Computed values

compound  space group  system  theory  remark  result
monoclinic zirconium dioxide  P21/c  Al(Zr)–Cl(O) complex, charge -1, spin 1/2, on the O site with 3 Zr at a mean 2.09 Å, about C1 symmetry, nucleus: Zr with 7 O at 2.03 to 2.33 Å, 3.96 Å from the atom with the most spin  DD-PBE0 on HSE06 geometries  not checked against measurements  ⁹¹Zr nuclear quadrupole coupling constant (NQCC) -31.9 MHz
HZO  Pc  Sr(Hf)–W(Hf) complex, polar orthorhombic phase, Hf and Zr in alternate (001) planes, charge +1, spin 1/2, about C1 symmetry, nucleus: Zr with 7 O at 2.03 to 2.29 Å, 4.02 Å from the atom with the most spin  DFT-HSE06  this charge is never the stable one  ⁹¹Zr nuclear quadrupole coupling constant (NQCC) 22.0 MHz; EFG asymmetry (V_xx − V_yy)/V_zz 0.49; Voronoi spin population of the atom 0.008 electrons; net s-electron spin within the atom's projector augmented-wave sphere 0.002 electrons; spin-up minus spin-down p occupation in the atom's PAW sphere 0.003 electrons; integrated d spin density inside the atomic PAW sphere 0.003 electrons